Relaxed structures from a DFT study of W on Al's site in Al8SbAs7 (F-43m)

They can include metastable forms and reference structures, such as a clean host or a free molecule. Learned potentials proposed many of the starting structures, and made any amorphous part.

A periodic cell (Al31As28Sb4W, charge -2, atomic moments summing to 0.5 μB), relaxed in r2SCAN with forces of up to 0.11 eV/Å left:
64
Lattice="0 11.485 0 -11.485 0 0 0 0 11.485" pbc="T T T"
As -5.747 0.001 0.006
As -11.483 5.738 0.006
Al -4.313 1.443 1.417
Al -1.447 4.305 1.435
Al -10.041 7.171 1.417
Al -7.179 10.036 1.435
Al -9.995 1.489 1.488
Al -7.234 4.249 1.483
Al -4.259 7.225 1.481
Al -1.504 9.98 1.481
As -2.873 0.017 2.842
As -11.467 8.611 2.842
As -5.741 2.864 2.857
As -0.013 2.863 2.864
As -8.62 5.743 2.857
As -2.884 5.728 2.87
As -5.756 8.6 2.87
As -8.621 11.47 2.863
Al -7.238 1.482 4.237
Al -10.002 4.246 4.237
Al -1.479 7.228 4.214
Al -4.256 10.005 4.214
Al -1.443 1.422 4.307
Al -4.352 4.311 4.336
Al -7.173 7.132 4.336
Al -10.062 10.041 4.307
As -11.475 0.01 5.739
As -8.62 2.863 5.712
As -2.879 2.855 5.722
Sb -0.019 5.726 5.739
As -8.629 8.605 5.722
As -2.791 8.692 5.662
Sb -5.758 11.466 5.739
As -5.722 5.762 5.821
W -4.232 7.252 7.092
Al -10.044 1.44 7.159
Al -4.258 1.481 7.23
Al -7.18 4.304 7.151
Al -10.003 7.226 7.229
Al -1.422 10.062 7.182
Al -1.531 4.233 7.256
Al -7.251 9.953 7.256
As -8.623 0.009 8.604
As -11.475 2.86 8.604
As -5.757 2.859 8.604
As -8.625 5.726 8.604
As -2.925 5.771 8.569
As -5.713 8.559 8.568
As -0.009 8.606 8.613
As -2.878 11.475 8.613
Al -7.178 1.421 10.047
Al -1.505 1.492 9.98
Al -4.234 4.24 9.955
Al -10.063 4.306 10.046
Al -1.461 7.137 10.035
Al -7.244 7.25 9.955
Al -9.992 9.978 9.98
Al -4.347 10.023 10.035
As -8.616 2.868 11.472
As -2.867 2.874 11.482
Sb -5.75 5.734 11.455
As -8.611 8.617 11.482
As -2.875 8.609 11.468
Sb -0.004 11.48 11.476

A periodic cell (Al31As28Sb4W, charge -2, atomic moments summing to 2.4 μB), relaxed in r2SCAN:
64
Lattice="0 11.485 0 -11.485 0 0 0 0 11.485" pbc="T T T"
Al -4.302 1.446 1.431
Al -1.436 4.301 1.418
Al -10.038 7.181 1.431
Al -7.183 10.048 1.418
Al -9.993 1.491 1.489
Al -7.254 4.23 1.505
Al -4.253 7.231 1.474
Al -1.505 9.979 1.493
As -2.865 0.025 2.847
As -2.872 5.73 2.843
As -11.459 8.619 2.848
As -5.754 8.612 2.843
As -5.744 2.858 2.871
As -0.011 2.868 2.858
As -8.626 5.741 2.871
As -8.616 11.473 2.858
Al -7.243 1.476 4.247
Al -10.008 4.24 4.247
Al -1.491 7.244 4.194
Al -4.239 9.993 4.193
Al -1.439 1.433 4.307
Al -4.322 4.315 4.296
Al -7.169 7.162 4.296
Al -10.051 10.045 4.307
As -2.809 8.675 5.646
As -11.479 0.005 5.741
As -8.625 2.858 5.72
As -2.887 2.865 5.712
As -5.755 5.728 5.738
Sb -0.037 5.73 5.739
As -8.619 8.597 5.711
Sb -5.753 11.446 5.739
W -4.251 7.233 7.134
Al -10.046 1.437 7.163
Al -4.256 1.486 7.224
Al -7.182 4.301 7.153
Al -9.998 7.228 7.224
Al -1.451 10.033 7.166
Al -1.553 4.238 7.268
Al -7.246 9.931 7.268
As -8.617 0.008 8.601
As -11.475 2.866 8.601
As -5.755 2.866 8.596
As -8.617 5.729 8.596
As -0.009 8.608 8.6
As -2.876 11.475 8.6
As -2.907 5.766 8.663
As -5.718 8.577 8.663
Al -7.185 1.435 10.038
Al -1.506 1.494 9.969
Al -4.248 4.225 9.985
Al -10.049 4.299 10.038
Al -7.259 7.236 9.985
Al -1.446 7.17 10.044
Al -9.99 9.978 9.969
Al -4.314 10.037 10.044
As -5.743 0.019 11.481
As -8.62 2.864 11.466
As -2.865 2.862 11.482
As -11.466 5.74 11.481
Sb -5.762 5.722 11.48
As -8.622 8.619 11.482
As -2.871 8.613 11.469
Sb -0.005 11.48 11.471

A periodic cell (Al31As28Sb4W, atomic moments summing to 0.9 μB), relaxed in r2SCAN with forces of up to 0.13 eV/Å left:
64
Lattice="0 11.485 0 -11.485 0 0 0 0 11.485" pbc="T T T"
Al -4.3 1.438 1.419
Al -1.424 4.318 1.42
Al -10.037 7.184 1.417
Al -7.166 10.063 1.417
Al -9.983 1.502 1.48
Al -7.229 4.253 1.483
Al -4.242 7.243 1.48
Al -1.484 10 1.483
As -8.608 0.001 2.856
As -2.855 0.02 2.852
As -11.48 2.881 2.856
As -5.731 2.871 2.852
As -2.865 5.742 2.851
As -8.601 5.753 2.861
As -11.466 8.624 2.851
As -5.738 8.626 2.853
Al -7.228 1.494 4.233
Al -9.985 4.257 4.237
Al -1.472 7.229 4.214
Al -4.246 10.016 4.219
Al -1.421 1.44 4.296
Al -4.305 4.31 4.293
Al -7.171 7.196 4.298
Al -10.049 10.061 4.296
As -11.473 0.012 5.723
Sb -5.738 0.005 5.729
As -8.609 2.871 5.722
As -2.868 2.866 5.719
Sb -11.479 5.746 5.727
As -8.618 8.618 5.721
As -2.849 8.63 5.722
As -5.736 5.757 5.751
Al -10.043 1.437 7.155
Al -4.246 1.495 7.225
Al -1.475 4.229 7.208
Al -7.188 4.306 7.161
Al -9.991 7.239 7.222
W -4.271 7.177 7.177
Al -7.247 9.998 7.215
Al -1.41 10.077 7.171
As -8.607 0.019 8.603
As -2.858 0.01 8.603
As -11.464 2.869 8.603
As -5.745 2.875 8.598
As -8.618 5.741 8.597
As -2.848 5.734 8.622
As -11.473 8.63 8.601
As -5.728 8.613 8.592
Al -7.166 1.441 10.043
Al -1.483 1.498 9.982
Al -4.256 4.235 9.999
Al -10.049 4.317 10.042
Al -7.243 7.229 9.979
Al -9.979 10.005 9.982
Al -4.3 10.067 10.047
Al -1.409 7.203 10.056
Sb -11.477 0.006 11.477
As -5.735 0.013 11.476
As -8.606 2.881 11.466
As -2.856 2.874 11.48
As -11.473 5.749 11.476
Sb -5.74 5.748 11.478
As -8.599 8.627 11.472
As -2.861 8.626 11.472

A periodic cell (Al31As28Sb4W, atomic moments summing to 2.3 μB), relaxed in r2SCAN with forces of up to 0.11 eV/Å left:
64
Lattice="0 11.485 0 -11.485 0 0 0 0 11.485" pbc="T T T"
As -2.866 2.864 0.01
Sb -5.745 5.739 0.001
As -0.002 5.74 0
As -8.619 8.618 0.01
As -5.743 11.482 0
Al -4.306 1.434 1.428
Al -1.435 4.309 1.431
Al -10.05 7.178 1.428
Al -7.175 10.049 1.431
Al -9.99 1.494 1.49
Al -7.235 4.249 1.492
Al -4.248 7.236 1.484
Al -1.488 9.996 1.484
As -2.857 0.021 2.851
As -5.739 2.872 2.869
As -0.001 2.875 2.865
As -8.613 5.745 2.869
As -2.868 5.745 2.866
As -11.463 8.626 2.851
As -5.739 8.616 2.865
As -8.609 11.483 2.865
Al -7.237 1.492 4.248
Al -9.992 4.247 4.249
Al -1.461 7.237 4.214
Al -4.247 10.023 4.214
Al -1.425 1.435 4.304
Al -4.303 4.311 4.307
Al -7.172 7.18 4.307
Al -10.049 10.058 4.304
As -11.466 0.017 5.729
Sb -5.739 0.001 5.736
As -8.62 2.863 5.739
As -2.869 2.868 5.73
Sb -11.483 5.745 5.735
As -8.616 8.615 5.73
As -2.797 8.688 5.682
As -5.764 5.72 5.775
W -4.265 7.218 7.129
Al -10.049 1.435 7.166
Al -4.249 1.494 7.231
Al -1.49 4.246 7.223
Al -7.197 4.287 7.19
Al -9.99 7.234 7.231
Al -7.238 9.994 7.223
Al -1.396 10.088 7.173
As -8.613 0.004 8.613
As -2.864 0.001 8.606
As -11.479 2.871 8.613
As -5.752 2.859 8.614
As -8.625 5.732 8.614
As -2.898 5.726 8.625
As -11.483 8.619 8.606
As -5.758 8.585 8.625
Al -1.494 1.495 9.992
Al -4.265 4.223 10.007
Al -7.261 7.219 10.007
Al -1.427 7.182 10.047
Al -9.99 9.99 9.993
Al -4.302 10.057 10.047
Al -7.176 1.425 10.055
Al -10.059 4.308 10.056
Sb -11.482 0.004 11.48
As -8.612 2.872 11.478
As -2.866 8.617 11.474

A periodic cell (Al31As28Sb4W, charge +2, atomic moments summing to 1 μB), relaxed in r2SCAN with forces of up to 0.12 eV/Å left:
64
Lattice="0 11.485 0 -11.485 0 0 0 0 11.485" pbc="T T T"
Al -4.304 1.437 1.425
Al -1.42 4.309 1.42
Al -10.047 7.18 1.425
Al -7.175 10.064 1.421
Al -9.985 1.499 1.49
Al -7.236 4.247 1.487
Al -4.247 7.236 1.471
Al -1.48 10.003 1.476
As -2.874 5.739 2.842
As -5.744 8.609 2.842
As -2.85 0.002 2.864
As -5.737 2.877 2.869
As -0.005 2.871 2.863
As -8.607 5.747 2.869
As -11.481 8.634 2.864
As -8.613 11.479 2.863
Al -7.24 1.492 4.226
Al -9.992 4.244 4.226
Al -1.472 7.204 4.184
Al -4.281 10.012 4.184
Al -1.419 1.428 4.303
Al -4.263 4.287 4.279
Al -7.197 7.22 4.278
Al -10.056 10.065 4.303
Sb -5.728 0.005 5.74
As -8.623 2.86 5.74
As -2.868 2.859 5.728
Sb -11.48 5.756 5.739
As -8.625 8.616 5.728
As -0.008 11.475 5.737
As -5.755 5.729 5.763
As -2.904 8.58 5.839
Al -10.063 1.421 7.168
Al -4.241 1.496 7.235
Al -1.457 4.209 7.191
Al -7.219 4.265 7.209
W -4.336 7.148 7.194
Al -9.988 7.243 7.235
Al -7.275 10.026 7.191
Al -1.395 10.089 7.238
As -8.611 0.016 8.615
As -2.864 0.019 8.621
As -11.468 2.872 8.615
As -5.75 2.855 8.606
As -8.629 5.734 8.606
As -2.845 5.754 8.587
As -11.465 8.621 8.621
As -5.73 8.638 8.588
Al -1.477 1.504 9.996
Al -4.282 4.221 10.002
Al -7.263 7.202 10.002
Al -9.98 10.008 9.996
Al -7.176 1.433 10.06
Al -10.05 4.308 10.06
Al -1.394 7.223 10.082
Al -4.261 10.09 10.082
Sb -11.475 0.009 11.482
As -5.741 0.003 11.482
As -8.609 2.875 11.479
As -2.86 2.88 11.479
As -11.48 5.743 11.482
Sb -5.741 5.743 11.481
As -8.604 8.624 11.479
As -2.864 8.62 11.482

A periodic cell (Al31As28Sb4W, charge +2, atomic moments summing to 0.9 μB), relaxed in r2SCAN with forces of up to 0.26 eV/Å left:
64
Lattice="0 11.485 0 -11.485 0 0 0 0 11.485" pbc="T T T"
Al -4.32 1.418 1.41
Al -1.468 4.343 1.365
Al -10.061 7.16 1.412
Al -7.136 9.998 1.351
W -9.935 1.53 1.547
Al -7.24 4.252 1.522
Al -4.258 7.218 1.465
Al -1.52 9.97 1.5
As -2.874 0.008 2.842
As -5.741 2.858 2.841
As -5.743 8.609 2.847
As -0.011 8.592 2.837
As -0.024 2.871 2.853
As -2.885 5.726 2.853
As -8.62 5.754 2.859
As -8.63 11.421 2.863
Al -7.239 1.531 4.237
Al -9.967 4.263 4.249
Al -1.513 7.225 4.23
Al -4.245 9.984 4.225
Al -1.476 1.393 4.334
Al -4.328 4.305 4.289
Al -7.161 7.169 4.289
Al -10.11 9.98 4.336
As -8.619 2.874 5.74
As -2.892 2.872 5.718
As -5.743 5.735 5.721
Sb -0.01 5.739 5.725
As -8.612 8.589 5.717
As -2.882 8.605 5.723
Sb -5.77 11.463 5.697
As -0.006 11.472 5.73
Al -10.061 1.421 7.144
Al -1.443 10.037 7.146
Al -4.271 1.48 7.198
Al -1.515 4.25 7.208
Al -7.16 4.304 7.158
Al -9.995 7.229 7.223
Al -4.315 7.163 7.15
Al -7.236 9.969 7.207
As -5.741 2.868 8.598
As -0.011 2.856 8.569
As -8.612 5.723 8.585
As -2.878 5.744 8.595
As -5.739 8.602 8.586
As -0.013 8.615 8.597
As -8.617 11.48 8.573
As -2.881 11.465 8.581
Al -1.54 1.525 9.934
Al -9.948 9.957 9.942
Al -7.13 1.369 9.985
Al -4.239 4.241 9.972
Al -10.117 4.343 9.977
Al -7.236 7.224 9.951
Al -1.438 7.166 10.024
Al -4.317 10.039 10.017
As -8.667 2.829 11.414
Sb -5.773 5.708 11.446
As -2.872 8.61 11.443
Sb -11.422 0.057 11.46
As -2.879 2.853 11.479
As -0.003 5.75 11.457
As -8.62 8.588 11.466
As -5.73 11.472 11.458

A periodic cell (Al31As28Sb4W, charge -2, atomic moments summing to 2.2 μB), relaxed in r2SCAN with forces of up to 0.10 eV/Å left:
64
Lattice="0 11.485 0 -11.485 0 0 0 0 11.485" pbc="T T T"
As -5.758 0.019 0.009
As -0.009 5.755 0.01
As -2.859 8.653 0.025
Sb -11.267 0.244 0.204
Sb -5.888 5.625 0.154
Al -4.297 1.445 1.445
Al -1.481 4.326 1.434
Al -10.068 7.217 1.444
Al -7.187 10.033 1.434
Al -4.293 7.221 1.46
Al -1.414 10.099 1.456
Al -7.54 3.975 1.733
W -9.601 1.913 1.817
As -5.656 2.889 2.893
As -0.168 2.85 2.917
As -2.884 5.784 2.883
As -8.622 5.861 2.892
As -5.729 8.63 2.884
As -0.032 8.635 2.875
As -8.661 11.349 2.919
As -2.877 11.482 2.875
Al -7.516 1.726 3.992
Al -9.768 3.977 3.97
Al -4.293 4.333 4.331
Al -7.18 7.22 4.332
Al -1.467 7.221 4.29
Al -4.285 10.04 4.288
Al -1.514 1.428 4.37
Al -10.084 9.999 4.369
Sb -5.853 0.132 5.631
Sb -11.37 5.649 5.624
As -0.016 0.011 5.764
As -8.603 2.908 5.843
As -2.897 2.9 5.788
As -5.744 5.769 5.759
As -8.614 8.616 5.787
As -2.874 8.635 5.758
Al -10.06 1.453 7.194
Al -4.284 1.478 7.221
Al -7.173 4.34 7.219
Al -1.472 4.319 7.201
Al -10.037 7.225 7.218
Al -4.31 7.202 7.202
Al -7.197 10.037 7.204
Al -1.446 10.066 7.211
As -5.714 2.898 8.611
As -0.033 2.895 8.601
As -8.615 5.799 8.611
As -2.879 5.766 8.637
As -5.746 8.633 8.638
As -8.619 11.48 8.6
As -2.859 0.026 8.652
As -0.001 8.652 8.651
Al -7.151 1.426 9.979
Al -4.302 4.305 10.048
Al -10.086 4.363 9.979
Al -7.209 7.211 10.048
Al -1.423 1.484 10.066
Al -1.447 7.207 10.071
Al -10.029 10.089 10.065
Al -4.306 10.066 10.072
As -8.578 2.935 11.239
As -2.883 2.884 11.472
As -8.63 8.631 11.473

A periodic cell (Al31As28Sb4W, charge -1, atomic moments summing to 1.6 μB), relaxed in r2SCAN with forces of up to 0.13 eV/Å left:
64
Lattice="0 11.485 0 -11.485 0 0 0 0 11.485" pbc="T T T"
As -2.865 8.622 0.004
Sb -11.275 0.205 0.217
Sb -5.913 5.57 0.18
Al -4.287 1.44 1.428
Al -1.501 4.365 1.385
Al -10.054 7.216 1.425
Al -4.302 7.192 1.439
Al -7.139 10.01 1.394
Al -1.433 10.057 1.44
W -9.653 1.874 1.834
Al -7.601 3.908 1.806
As -2.871 11.47 2.849
As -5.647 2.87 2.89
As -0.162 2.915 2.892
As -2.876 5.783 2.877
As -8.609 5.878 2.882
As -5.711 8.623 2.872
As -0.018 8.626 2.854
As -8.569 11.383 2.903
Al -9.789 4.068 4.012
Al -7.321 1.607 4.133
Al -1.505 1.403 4.334
Al -4.282 4.324 4.317
Al -7.162 7.221 4.321
Al -1.448 7.215 4.276
Al -10.079 10.004 4.327
Al -4.245 10.01 4.268
Sb -11.376 5.646 5.646
As -0.001 0.008 5.736
Sb -5.777 0.052 5.705
As -5.733 5.76 5.742
As -8.586 2.882 5.796
As -2.873 2.884 5.76
As -8.611 8.622 5.758
As -2.851 8.615 5.751
Al -10.046 1.444 7.176
Al -4.243 1.486 7.244
Al -7.163 4.326 7.191
Al -1.471 4.291 7.208
Al -10.013 7.222 7.217
Al -4.298 7.185 7.189
Al -7.21 9.995 7.23
Al -1.427 10.057 7.192
As -2.829 0.013 8.649
As -5.717 2.893 8.608
As -0.018 2.872 8.594
As -2.876 5.747 8.627
As -8.597 5.776 8.607
As -11.472 8.647 8.637
As -5.736 8.602 8.637
As -8.62 11.47 8.594
Al -7.145 1.401 9.969
Al -10.088 4.35 9.968
Al -4.307 4.305 10.049
Al -1.441 7.199 10.044
Al -4.29 10.048 10.049
Al -1.408 1.473 10.069
Al -7.185 7.178 10.057
Al -10.018 10.073 10.061
As -8.614 2.877 11.291
As -5.733 0.011 11.471
As -2.873 2.877 11.46
As -11.479 5.76 11.471
As -8.611 8.623 11.461

A periodic cell (Al31As28Sb4W, charge -2, atomic moments summing to 2.2 μB), relaxed in r2SCAN with forces of up to 0.30 eV/Å left:
64
Lattice="0 11.485 0 -11.485 0 0 0 0 11.485" pbc="T T T"
As -2.873 8.625 0.002
Sb -11.298 0.178 0.149
Sb -5.91 5.577 0.171
Al -4.313 1.438 1.431
Al -1.501 4.323 1.409
Al -10.07 7.213 1.428
Al -4.311 7.2 1.448
Al -7.2 10.059 1.433
Al -1.44 10.063 1.451
W -9.671 1.929 1.744
Al -7.628 3.913 1.764
As -5.699 2.846 2.9
As -0.209 2.854 2.905
As -2.895 5.768 2.871
As -8.623 5.884 2.879
As -5.742 8.629 2.862
As -0.024 8.628 2.865
As -8.625 11.446 2.935
As -2.891 11.471 2.859
Al -9.712 3.914 3.865
Al -7.263 1.509 4.226
Al -4.314 4.312 4.306
Al -7.179 7.22 4.316
Al -1.442 7.181 4.273
Al -10.069 10.025 4.329
Al -4.236 9.97 4.252
Al -1.524 1.411 4.354
Sb -11.343 5.598 5.592
As -0.021 0.001 5.741
As -5.749 5.76 5.735
As -2.846 8.588 5.748
As -8.576 2.86 5.784
As -2.904 2.89 5.76
As -8.622 8.613 5.754
Sb -5.725 11.469 5.751
Al -10.056 1.442 7.16
Al -4.232 1.488 7.25
Al -7.181 4.321 7.179
Al -1.475 4.308 7.174
Al -10.037 7.203 7.183
Al -4.31 7.175 7.184
Al -7.224 9.96 7.237
Al -1.438 10.047 7.189
As -5.722 2.889 8.579
As -0.031 2.883 8.568
As -2.884 5.745 8.62
As -8.615 5.782 8.582
As -5.743 8.582 8.65
As -0.007 8.622 8.622
As -8.619 11.464 8.571
As -2.842 11.482 8.653
Al -7.149 1.408 9.941
Al -10.092 4.353 9.95
Al -1.427 1.485 10.043
Al -4.319 4.291 10.03
Al -10.016 10.048 10.023
Al -7.216 7.17 10.058
Al -1.452 7.184 10.051
Al -4.314 10.047 10.061
As -8.575 2.917 11.183
As -5.763 0.013 11.471
As -2.897 2.873 11.453
As -0.009 5.743 11.476
As -8.622 8.625 11.469

A periodic cell (Al63As56Sb8W, charge +1, atomic moments summing to 1.7 μB), relaxed in r2SCAN with forces of up to 0.11 eV/Å left:
128
Lattice="-11.485 0 11.485 0 11.485 11.485 -11.485 11.485 0" pbc="T T T"
As -5.74 2.872 2.872
As -0.03 2.882 2.879
As -8.612 5.744 2.872
As -2.878 5.744 2.878
As -5.743 8.61 2.877
As -8.6 11.454 2.886
Al -4.317 4.309 4.311
Al -7.176 7.169 4.309
Al -10.084 10.02 4.339
Al -12.949 12.89 4.338
As -8.612 2.872 5.745
As -2.876 2.877 5.744
Sb -11.483 5.739 5.742
As -5.742 5.745 5.743
Sb -0.006 5.748 5.748
As -14.358 8.612 5.748
As -8.608 8.61 5.743
As -11.487 11.485 5.75
Sb -5.738 11.479 5.747
As -2.87 8.616 5.753
As -8.619 14.355 5.757
Al -7.174 4.31 7.168
Al -9.999 7.238 7.237
Al -4.31 7.174 7.176
Al -12.922 10.049 7.178
Al -7.239 9.992 7.246
Al -10.056 12.915 7.187
Al -15.734 12.972 7.238
Al -12.977 15.731 7.245
As -5.743 2.878 8.611
As -14.358 5.748 8.612
As -8.606 5.744 8.609
As -2.867 5.752 8.616
As -17.222 8.611 8.612
As -11.493 8.615 8.613
As -5.732 8.617 8.615
As -0.006 8.626 8.627
As -14.356 11.478 8.613
As -8.615 11.489 8.619
As -2.859 11.478 8.625
As -11.481 14.356 8.618
As -5.748 14.356 8.611
As -8.614 17.222 8.61
Al -10.083 4.341 10.02
Al -12.922 7.179 10.047
Al -7.236 7.245 9.993
Al -15.792 10.049 10.047
Al -9.994 9.991 9.991
Al -18.633 12.889 10.021
Al -12.979 12.975 9.992
Al -15.725 15.733 9.992
Al -4.313 10.059 10.061
Al -7.176 12.92 10.053
Al -10.049 15.794 10.053
Al -12.91 18.656 10.06
As -8.606 2.883 11.455
Sb -5.738 5.746 11.479
As -11.488 5.753 11.483
As -14.357 8.615 11.476
As -8.614 8.617 11.489
As -2.858 8.626 11.48
Sb -22.94 11.521 11.514
As -17.22 11.484 11.482
Sb -11.484 11.486 11.486
As -5.75 11.485 11.485
As -14.353 14.356 11.489
As -8.614 14.355 11.479
As -2.884 14.356 11.492
As -11.485 17.219 11.485
Sb -5.743 17.225 11.486
As -8.613 20.084 11.49
Al -12.95 4.341 12.888
Al -10.056 7.186 12.915
Al -18.632 10.021 12.886
Al -7.176 10.053 12.919
Al -15.783 12.914 12.914
Al -4.326 12.917 12.917
Al -12.917 15.794 12.919
Al -10.053 18.642 12.916
Al -15.733 7.239 12.97
Al -12.979 9.99 12.975
W -21.431 13.018 13.024
Al -9.99 12.98 12.979
Al -7.239 15.73 12.977
Al -18.706 15.75 13.004
Al -15.728 18.727 12.982
Al -12.983 21.471 13.011
As -8.616 5.758 14.355
As -11.481 8.617 14.356
As -5.747 8.613 14.355
As -14.351 11.489 14.355
As -8.614 11.48 14.355
As -2.883 11.492 14.356
As -17.211 14.355 14.352
As -11.49 14.356 14.355
As -14.358 17.222 14.355
As -11.479 20.084 14.356
Al -12.978 7.245 15.733
Al -15.725 9.992 15.731
Al -7.239 12.978 15.731
Al -9.992 15.73 15.73
Al -21.451 15.75 15.749
Al -12.986 18.713 15.739
Al -15.739 21.469 15.738
Al -10.049 10.053 15.793
Al -12.916 12.92 15.793
Al -18.704 13.008 15.75
Al -15.793 15.799 15.799
Al -18.655 18.663 15.799
As -8.613 8.613 17.222
As -11.484 11.485 17.22
Sb -5.744 11.487 17.225
As -14.357 14.356 17.221
As -17.229 17.226 17.226
Al -10.052 12.916 18.643
Al -12.909 10.059 18.656
Al -15.727 12.985 18.727
Al -12.987 15.737 18.717
Al -18.656 15.798 18.66
Al -21.471 18.728 18.727
Al -15.797 18.657 18.657
Al -18.716 21.468 18.715
As -8.613 11.491 20.086
As -11.477 14.356 20.085
Al -12.986 13.012 21.468
Al -15.738 15.736 21.468
Al -18.716 18.713 21.468
Al -21.443 21.47 21.47

A periodic cell (Al63As56Sb8W, atomic moments summing to 2.3 μB), relaxed in r2SCAN:
128
Lattice="-11.485 0 11.485 0 11.485 11.485 -11.485 11.485 0" pbc="T T T"
As -2.864 0.011 2.869
As -5.731 2.874 2.87
As -8.607 5.746 2.873
As -5.723 8.596 2.877
As -8.529 11.325 2.96
Al -4.303 4.316 4.306
Al -7.166 7.17 4.314
Al -12.904 12.927 4.297
Al -10.07 10 4.354
Sb -5.739 0.004 5.738
As -8.61 2.876 5.744
As -2.864 2.874 5.731
Sb -11.485 5.748 5.737
As -5.734 5.74 5.743
As -14.359 8.616 5.743
As -11.486 11.488 5.738
As -8.621 14.355 5.738
As -8.601 8.596 5.76
Sb -5.722 11.483 5.76
Al -7.172 4.317 7.171
Al -9.995 7.241 7.238
Al -4.305 7.177 7.173
Al -7.229 9.99 7.246
Al -12.92 10.06 7.168
Al -10.054 12.916 7.172
Al -15.731 12.987 7.231
Al -12.977 15.737 7.234
As -8.614 0.013 8.609
As -11.481 2.886 8.597
As -5.748 2.875 8.611
As -14.361 5.755 8.604
As -8.606 5.758 8.596
As -2.865 5.754 8.615
As -11.495 8.623 8.608
As -5.721 8.62 8.62
As -14.361 11.483 8.609
As -8.611 11.493 8.612
As -11.481 14.358 8.611
As -8.615 17.221 8.609
Al -10.068 4.354 10.015
Al -12.923 7.188 10.044
Al -7.233 7.246 9.985
Al -9.992 9.996 9.986
Al -15.805 10.06 10.047
Al -12.983 12.981 9.987
Al -15.733 15.739 9.986
Al -4.299 10.064 10.058
Al -18.672 12.931 10.051
Al -7.17 12.92 10.051
Al -10.052 15.794 10.052
Al -12.909 18.665 10.056
As -8.677 2.901 11.443
As -14.358 2.882 11.484
Sb -17.223 5.745 11.481
Sb -5.744 5.747 11.482
As -11.49 5.763 11.471
As -14.362 8.623 11.47
As -8.611 8.621 11.484
As -2.849 8.633 11.484
As -17.237 11.49 11.478
Sb -11.486 11.491 11.482
As -5.738 11.491 11.485
Sb -22.907 11.564 11.538
As -14.361 14.358 11.486
As -8.609 14.358 11.479
As -11.484 17.223 11.484
As -8.612 20.087 11.488
Al -12.935 4.346 12.895
Al -10.058 7.185 12.906
Al -18.618 10.002 12.897
Al -7.171 10.058 12.913
Al -15.804 12.918 12.911
Al -4.303 12.922 12.913
Al -12.92 15.795 12.914
Al -10.05 18.649 12.917
Al -15.725 7.238 12.973
Al -12.985 9.996 12.973
Al -9.99 12.984 12.977
Al -18.745 15.733 12.964
Al -7.23 15.735 12.977
Al -15.727 18.732 12.974
Al -12.948 21.495 12.987
W -21.324 12.951 13.116
As -11.508 2.894 14.293
As -8.62 5.756 14.345
As -17.24 14.355 14.344
As -14.36 5.753 14.356
As -11.482 8.621 14.35
As -5.746 8.616 14.352
As -14.36 11.495 14.351
As -8.611 11.485 14.352
As -11.491 14.359 14.355
As -14.363 17.221 14.352
As -11.477 20.086 14.356
Al -12.977 7.244 15.731
Al -15.723 9.99 15.735
Al -18.709 12.974 15.748
Al -7.233 12.983 15.729
Al -21.479 15.731 15.713
Al -9.99 15.735 15.732
Al -12.987 18.718 15.73
Al -15.73 21.48 15.726
Al -10.054 10.059 15.79
Al -12.921 12.921 15.792
Al -15.81 15.794 15.785
Al -18.664 18.662 15.787
Sb -11.481 5.746 17.223
As -14.345 8.619 17.24
As -8.615 8.618 17.217
As -11.484 11.492 17.221
As -14.364 14.361 17.214
As -17.235 17.229 17.219
Al -18.664 15.795 18.65
Al -12.907 10.063 18.662
Al -10.053 12.925 18.652
Al -15.716 12.984 18.736
Al -12.987 15.74 18.709
Al -21.473 18.731 18.724
Al -15.803 18.662 18.651
Al -18.725 21.482 18.715
As -11.482 8.631 20.113
As -14.332 11.488 20.116
As -17.234 14.36 20.093
As -17.229 20.102 20.092
Al -12.956 13.003 21.487
Al -15.734 15.738 21.466
Al -18.72 18.717 21.469
Al -21.462 21.494 21.495
